{"compound": "zinc-blende SiGe", "space_group": "F-43m", "system": "+1.2% uniaxial strain along [001]", "method": "PET-OMAD-S (machine-learned potential)", "atomic volume [A^3/atom]": 21.3}